Calculations on a Cd_{Tl} center in Au2Tl2ThTe4 (C2/m, monoclinic) (1 out of 8) with GGA-PBEsol (remark: doubtful: a label or description may not fit the structure that was computed) yield a mean distance between the dopant and its 9 nearest neighbours of 3.260 angstrom. With r²SCAN, we obtain for Zr substituting for La in SrLaNiO4 (Cmcm) (1 in 4) (remark: doubtful: the result may have an error that comes from the set-up or the analysis) a mean distance between the dopant and its 9 nearest neighbours of 2.388 angstrom.